At the r2SCAN+rVV10 level, a surface Ti atom (bonded to 5 O, and to N of the adsorbate; 1.2 Å below the adsorbate-free surface's top heavy atom; one of 2 alike) beside the adsorbed product of the step N2H4 → NHNH2* + H* (N2H4 dissociates at a bond to H) on clean rutile TiO2(110) (coverage 0.87 per nm²) (remark: the product may have lower forms) shows a shortest bond length Ti-O of 1.93 Å, a longest bond length Ti-O of 2.06 Å and a bond length Ti-N (to the adsorbate) of 2.00 Å.